Relaxed structures from a DFT study of TiCpCl3 adsorbed on Si-terminated C54-TiSi2(111) precovered with 8.8 Si per nm²

They can include metastable forms and reference structures, such as a clean host or a free molecule. Learned potentials proposed many of the starting structures, and made any amorphous part.

A slab (C5Cl3H5Si60Ti25), relaxed in rev-vdW-DF2 with the first 30 atoms held:
98
Lattice="11.8869 0 0 -3.2621 11.4608 0 0 0 27.5" pbc="T T F"
Si 0.07 2.651 6
Si 6.014 2.651 6
Si 2.945 6.471 6
Si 8.889 6.471 6
Si -0.123 10.292 6
Si 5.82 10.292 6
Si 3.042 1.896 6.934
Si 8.986 1.896 6.934
Si -0.026 5.716 6.934
Si 5.917 5.716 6.934
Si 2.849 9.536 6.934
Si 8.792 9.536 6.934
Ti 5.072 0.384 7.256
Ti 11.016 0.384 7.256
Ti 2.004 4.204 7.256
Ti 7.947 4.204 7.256
Ti -1.065 8.024 7.256
Ti 4.879 8.024 7.256
Ti -0.968 3.448 8.19
Ti 4.975 3.448 8.19
Ti 1.907 7.269 8.19
Ti 7.85 7.269 8.19
Ti -1.162 11.089 8.19
Ti 4.782 11.089 8.19
Si 1.062 1.936 8.512
Si 7.005 1.936 8.512
Si 3.937 5.757 8.512
Si 9.88 5.757 8.512
Si 0.868 9.577 8.512
Si 6.812 9.577 8.512
Si 4.018 1.184 9.426
Si 9.963 1.183 9.433
Si 0.945 5.005 9.428
Si 6.894 5.001 9.431
Si -2.119 8.822 9.428
Si 3.824 8.825 9.425
Si 2.914 3.442 9.705
Si 8.862 3.439 9.709
Si -0.153 7.261 9.7
Si 5.791 7.26 9.7
Si 2.719 11.082 9.7
Si 8.67 11.079 9.703
Si -0.041 2.652 10.71
Si 5.903 2.653 10.686
Si 2.837 6.477 10.678
Si 8.778 6.475 10.685
Si -0.237 10.293 10.685
Si 5.709 10.289 10.683
Ti 2.027 1.157 10.987
Ti 7.965 1.153 10.989
Ti -1.043 4.982 10.996
Ti 4.898 4.98 10.993
Ti 1.828 8.8 10.98
Ti 7.777 8.804 10.994
Ti 4.934 0.384 11.933
Ti 10.868 0.38 11.93
Ti 1.866 4.209 11.936
Ti 7.802 4.21 11.935
Ti -1.204 8.024 11.927
Ti 4.735 8.021 11.925
Si 3.924 2.74 12.178
Si 9.842 2.746 12.183
Si 0.859 6.569 12.163
Si 6.798 6.569 12.175
Si -2.213 10.386 12.19
Si 3.728 10.373 12.163
Si 0.981 1.888 13.197
Si 6.908 1.898 13.201
Si 3.822 5.715 13.203
Si 9.78 5.705 13.208
Si 0.755 9.522 13.192
Si 6.702 9.534 13.206
Si 8.812 0.423 13.542
Si 2.871 0.414 13.583
Si -0.197 4.237 13.578
Si 5.736 4.246 13.577
Si 2.675 8.065 13.556
Si 8.626 8.071 13.573
Si 10.776 1.898 14.342
Si 4.803 1.963 14.349
Si 1.72 5.794 14.337
Si 7.673 5.797 14.342
Si 4.599 9.604 14.336
Si -1.33 9.604 14.363
H 8.746 3.168 15.862
Cl 7.693 10.936 16.17
Cl 0.892 3.173 16.53
C 9.103 2.783 16.815
H 8.252 0.711 16.875
Ti 11.185 1.597 17.115
C 8.811 1.505 17.366
H 10.308 4.489 17.615
C 9.896 3.494 17.754
C 9.415 1.431 18.643
Cl 0.678 0.729 18.691
C 10.087 2.661 18.884
H 9.422 0.564 19.298
H 10.686 2.899 19.758

A slab (C5Cl3H5Si60Ti25), relaxed in rev-vdW-DF2 with the first 30 atoms held:
98
Lattice="11.8869 0 0 -3.2621 11.4608 0 0 0 27.5" pbc="T T F"
Si 0.07 2.651 6
Si 6.014 2.651 6
Si 2.945 6.471 6
Si 8.889 6.471 6
Si -0.123 10.292 6
Si 5.82 10.292 6
Si 3.042 1.896 6.934
Si 8.986 1.896 6.934
Si -0.026 5.716 6.934
Si 5.917 5.716 6.934
Si 2.849 9.536 6.934
Si 8.792 9.536 6.934
Ti 5.072 0.384 7.256
Ti 11.016 0.384 7.256
Ti 2.004 4.204 7.256
Ti 7.947 4.204 7.256
Ti -1.065 8.024 7.256
Ti 4.879 8.024 7.256
Ti -0.968 3.448 8.19
Ti 4.975 3.448 8.19
Ti 1.907 7.269 8.19
Ti 7.85 7.269 8.19
Ti -1.162 11.089 8.19
Ti 4.782 11.089 8.19
Si 1.062 1.936 8.512
Si 7.005 1.936 8.512
Si 3.937 5.757 8.512
Si 9.88 5.757 8.512
Si 0.868 9.577 8.512
Si 6.812 9.577 8.512
Si 4.017 1.183 9.427
Si 9.96 1.184 9.425
Si 0.952 5.002 9.432
Si 6.894 5.004 9.426
Si -2.12 8.825 9.429
Si 3.821 8.825 9.428
Si 2.92 3.441 9.703
Si 8.857 3.441 9.701
Si -0.153 7.261 9.703
Si 5.789 7.261 9.704
Si 2.721 11.082 9.701
Si 8.666 11.081 9.7
Si -0.042 2.65 10.685
Si 5.902 2.652 10.687
Si 2.832 6.472 10.706
Si 8.777 6.473 10.689
Si -0.234 10.299 10.68
Si 5.71 10.294 10.683
Ti 2.026 1.168 10.991
Ti 7.968 1.158 10.985
Ti -1.047 4.976 10.989
Ti 4.903 4.976 10.987
Ti 1.831 8.804 10.995
Ti 7.777 8.802 10.997
Ti 4.931 0.382 11.928
Ti 10.873 0.38 11.923
Ti 1.854 4.203 11.935
Ti 7.807 4.204 11.934
Ti -1.213 8.034 11.928
Ti 4.739 8.025 11.936
Si 3.922 2.744 12.19
Si 9.866 2.734 12.167
Si 0.828 6.569 12.175
Si 6.799 6.56 12.181
Si -2.209 10.397 12.171
Si 3.731 10.386 12.174
Si 0.951 1.895 13.212
Si 6.896 1.874 13.194
Si 3.871 5.704 13.202
Si 9.785 5.716 13.213
Si 0.753 9.534 13.204
Si 6.703 9.53 13.203
Si -0.215 4.222 13.542
Si 2.659 8.066 13.549
Si 2.869 0.428 13.57
Si 8.822 0.428 13.568
Si 5.746 4.221 13.578
Si 8.622 8.066 13.588
Si 10.737 1.967 14.347
Si 1.764 5.757 14.317
Si 7.682 5.781 14.348
Si -1.344 9.604 14.338
Si 4.602 9.608 14.345
Si 4.811 1.956 14.363
Cl 2.064 3.386 16.127
H 3.943 6.726 16.24
Cl -0.472 6.902 16.157
Ti 1.173 5.417 16.943
H 1.957 8.383 17.016
C 3.28 6.581 17.089
C 2.259 7.468 17.519
H 3.963 4.617 17.913
C 3.31 5.481 17.988
Cl -0.384 4.261 18.112
C 1.656 6.916 18.675
C 2.309 5.688 18.968
H 0.801 7.327 19.206
H 2.052 5.006 19.773

A slab (C5Cl3H5Si60Ti25), relaxed in rev-vdW-DF2 with the first 30 atoms held:
98
Lattice="11.8869 0 0 -3.2621 11.4608 0 0 0 27.5" pbc="T T F"
Si 0.07 2.651 6
Si 6.014 2.651 6
Si 2.945 6.471 6
Si 8.889 6.471 6
Si -0.123 10.292 6
Si 5.82 10.292 6
Si 3.042 1.896 6.934
Si 8.986 1.896 6.934
Si -0.026 5.716 6.934
Si 5.917 5.716 6.934
Si 2.849 9.536 6.934
Si 8.792 9.536 6.934
Ti 5.072 0.384 7.256
Ti 11.016 0.384 7.256
Ti 2.004 4.204 7.256
Ti 7.947 4.204 7.256
Ti -1.065 8.024 7.256
Ti 4.879 8.024 7.256
Ti -0.968 3.448 8.19
Ti 4.975 3.448 8.19
Ti 1.907 7.269 8.19
Ti 7.85 7.269 8.19
Ti -1.162 11.089 8.19
Ti 4.782 11.089 8.19
Si 1.062 1.936 8.512
Si 7.005 1.936 8.512
Si 3.937 5.757 8.512
Si 9.88 5.757 8.512
Si 0.868 9.577 8.512
Si 6.812 9.577 8.512
Si 4.021 1.184 9.425
Si 9.964 1.183 9.433
Si 0.945 5.005 9.428
Si 6.891 5.004 9.429
Si -2.118 8.822 9.427
Si 3.823 8.823 9.426
Si 2.915 3.44 9.704
Si 8.859 3.44 9.704
Si -0.153 7.261 9.704
Si 5.791 7.261 9.701
Si 2.72 11.08 9.697
Si 8.669 11.079 9.702
Si -0.043 2.65 10.717
Si 5.901 2.655 10.687
Si 2.836 6.476 10.68
Si 8.78 6.476 10.684
Si -0.235 10.293 10.687
Si 5.709 10.29 10.678
Ti 2.029 1.156 10.982
Ti 7.961 1.152 10.983
Ti -1.043 4.981 10.998
Ti 4.9 4.983 10.998
Ti 1.829 8.8 10.985
Ti 7.776 8.803 10.986
Ti 4.939 0.386 11.926
Ti 10.87 0.378 11.939
Ti 1.867 4.21 11.931
Ti 7.8 4.213 11.929
Ti -1.207 8.024 11.935
Ti 4.736 8.02 11.929
Si 3.923 2.74 12.182
Si 9.828 2.741 12.18
Si 0.861 6.569 12.17
Si 6.805 6.572 12.174
Si -2.215 10.385 12.185
Si 3.73 10.375 12.162
Si 0.994 1.901 13.192
Si 6.907 1.905 13.203
Si 3.819 5.704 13.208
Si 9.775 5.695 13.211
Si 0.765 9.532 13.201
Si 6.705 9.533 13.196
Si 8.795 0.421 13.53
Si 2.88 0.418 13.564
Si 5.746 4.248 13.59
Si -0.187 4.25 13.572
Si 2.67 8.058 13.563
Si 8.61 8.056 13.568
Si 4.805 1.962 14.35
Si 10.763 1.952 14.323
Si 7.68 5.776 14.345
Si 4.603 9.598 14.332
Si 1.72 5.783 14.353
Si -1.331 9.604 14.35
H 7.692 10.922 15.864
Cl 8.711 3.125 16.215
Cl 1.12 2.884 16.366
C 7.561 11.452 16.806
H 8.605 0.254 16.948
Ti 10.802 2.393 17.023
C 9.588 0.373 17.395
H 1.041 0.235 17.518
C -0.022 0.366 17.696
Cl -1.046 4.116 18.493
C 9.867 0.987 18.64
C 11.277 0.982 18.826
H 9.137 1.44 19.306
H -0.078 1.421 19.665

A slab (C5Cl3H5Si60Ti25), relaxed in rev-vdW-DF2 with the first 30 atoms held:
98
Lattice="11.8869 0 0 -3.2621 11.4608 0 0 0 27.5" pbc="T T F"
Si 0.07 2.651 6
Si 6.014 2.651 6
Si 2.945 6.471 6
Si 8.889 6.471 6
Si -0.123 10.292 6
Si 5.82 10.292 6
Si 3.042 1.896 6.934
Si 8.986 1.896 6.934
Si -0.026 5.716 6.934
Si 5.917 5.716 6.934
Si 2.849 9.536 6.934
Si 8.792 9.536 6.934
Ti 5.072 0.384 7.256
Ti 11.016 0.384 7.256
Ti 2.004 4.204 7.256
Ti 7.947 4.204 7.256
Ti -1.065 8.024 7.256
Ti 4.879 8.024 7.256
Ti -0.968 3.448 8.19
Ti 4.975 3.448 8.19
Ti 1.907 7.269 8.19
Ti 7.85 7.269 8.19
Ti -1.162 11.089 8.19
Ti 4.782 11.089 8.19
Si 1.062 1.936 8.512
Si 7.005 1.936 8.512
Si 3.937 5.757 8.512
Si 9.88 5.757 8.512
Si 0.868 9.577 8.512
Si 6.812 9.577 8.512
Si 4.015 1.183 9.427
Si 9.96 1.183 9.428
Si 0.948 5.003 9.428
Si 6.89 5.004 9.427
Si -2.122 8.825 9.427
Si 3.822 8.824 9.428
Si 2.914 3.442 9.702
Si 8.857 3.441 9.702
Si -0.154 7.261 9.701
Si 5.789 7.262 9.702
Si 2.72 11.083 9.701
Si 8.665 11.082 9.702
Si -0.039 2.655 10.684
Si 5.904 2.653 10.685
Si 2.835 6.474 10.685
Si 8.778 6.475 10.683
Si -0.233 10.296 10.68
Si 5.711 10.295 10.686
Ti 2.023 1.16 10.991
Ti 7.968 1.16 10.993
Ti -1.045 4.98 10.989
Ti 4.897 4.978 10.99
Ti 1.828 8.8 10.989
Ti 7.774 8.8 10.992
Ti 4.929 0.384 11.933
Ti 10.877 0.386 11.933
Ti 1.864 4.204 11.933
Ti 7.808 4.206 11.931
Ti -1.203 8.026 11.929
Ti 4.737 8.025 11.933
Si 3.923 2.74 12.174
Si 9.87 2.744 12.172
Si 0.855 6.561 12.175
Si 6.795 6.562 12.17
Si -2.211 10.384 12.169
Si 3.726 10.383 12.167
Si 0.955 1.892 13.206
Si 6.899 1.89 13.2
Si 3.834 5.716 13.202
Si 9.785 5.722 13.202
Si 0.758 9.533 13.199
Si 6.707 9.533 13.204
Si 2.86 0.417 13.572
Si 8.817 0.429 13.573
Si -0.203 4.244 13.569
Si 5.737 4.236 13.563
Si 2.666 8.062 13.566
Si 8.621 8.066 13.569
Si 4.803 1.96 14.345
Si 10.743 1.966 14.346
Si 1.735 5.784 14.348
Si 7.683 5.768 14.326
Si -1.341 9.603 14.341
Si 4.598 9.617 14.334
H 6.017 7.595 16.176
Cl 7.874 10.494 16.656
Cl 9.706 7.573 17.148
C 6.147 7.663 17.255
H 7.344 5.836 17.72
H 5.151 9.602 17.745
C 6.851 6.739 18.069
C 5.695 8.725 18.084
Ti 8.064 8.775 18.076
C 6.852 7.238 19.395
C 6.13 8.463 19.405
Cl 9.013 9.664 19.883
H 7.355 6.789 20.248
H 5.986 9.109 20.266

A slab (C5Cl3H5Si60Ti25), relaxed in rev-vdW-DF2 with the first 30 atoms held:
98
Lattice="11.8869 0 0 -3.2621 11.4608 0 0 0 27.5" pbc="T T F"
Si 0.07 2.651 6
Si 6.014 2.651 6
Si 2.945 6.471 6
Si 8.889 6.471 6
Si -0.123 10.292 6
Si 5.82 10.292 6
Si 3.042 1.896 6.934
Si 8.986 1.896 6.934
Si -0.026 5.716 6.934
Si 5.917 5.716 6.934
Si 2.849 9.536 6.934
Si 8.792 9.536 6.934
Ti 5.072 0.384 7.256
Ti 11.016 0.384 7.256
Ti 2.004 4.204 7.256
Ti 7.947 4.204 7.256
Ti -1.065 8.024 7.256
Ti 4.879 8.024 7.256
Ti -0.968 3.448 8.19
Ti 4.975 3.448 8.19
Ti 1.907 7.269 8.19
Ti 7.85 7.269 8.19
Ti -1.162 11.089 8.19
Ti 4.782 11.089 8.19
Si 1.062 1.936 8.512
Si 7.005 1.936 8.512
Si 3.937 5.757 8.512
Si 9.88 5.757 8.512
Si 0.868 9.577 8.512
Si 6.812 9.577 8.512
Si 4.016 1.184 9.428
Si 9.96 1.183 9.428
Si 0.948 5.004 9.428
Si 6.891 5.004 9.427
Si -2.121 8.824 9.428
Si 3.823 8.824 9.428
Si 2.914 3.442 9.702
Si 8.859 3.441 9.701
Si -0.155 7.263 9.702
Si 5.79 7.262 9.702
Si 2.721 11.082 9.702
Si 8.665 11.082 9.702
Si -0.04 2.654 10.685
Si 5.904 2.654 10.683
Si 2.836 6.475 10.687
Si 8.779 6.476 10.68
Si -0.233 10.294 10.685
Si 5.711 10.295 10.684
Ti 2.022 1.158 10.99
Ti 7.967 1.159 10.989
Ti -1.046 4.979 10.989
Ti 4.899 4.98 10.992
Ti 1.832 8.8 10.993
Ti 7.773 8.801 10.991
Ti 4.934 0.386 11.931
Ti 10.876 0.384 11.933
Ti 1.862 4.205 11.933
Ti 7.81 4.206 11.929
Ti -1.207 8.024 11.933
Ti 4.74 8.026 11.932
Si 3.921 2.742 12.169
Si 9.867 2.74 12.175
Si 0.852 6.562 12.169
Si 6.801 6.564 12.167
Si -2.214 10.381 12.174
Si 3.734 10.384 12.172
Si 0.958 1.895 13.203
Si 6.911 1.902 13.202
Si 3.832 5.712 13.204
Si 9.772 5.712 13.199
Si 0.762 9.53 13.2
Si 6.704 9.532 13.205
Si 2.863 0.416 13.563
Si 8.81 0.424 13.57
Si -0.207 4.242 13.566
Si 5.747 4.245 13.568
Si 2.68 8.069 13.574
Si 8.611 8.058 13.572
Si 4.809 1.947 14.324
Si 10.747 1.964 14.349
Si 1.725 5.796 14.338
Si 7.672 5.783 14.336
Si -1.334 9.6 14.346
Si 4.607 9.606 14.347
H 3.201 3.817 16.202
Cl 5.07 6.663 16.666
Cl 6.938 3.759 17.12
C 3.363 3.849 17.278
H 4.578 2.013 17.647
H 2.377 5.77 17.861
C 4.093 2.903 18.039
Ti 5.299 4.941 18.079
C 2.932 4.883 18.154
C 4.132 3.358 19.381
C 3.407 4.579 19.453
Cl 6.268 5.831 19.874
H 4.662 2.884 20.204
H 3.286 5.195 20.339
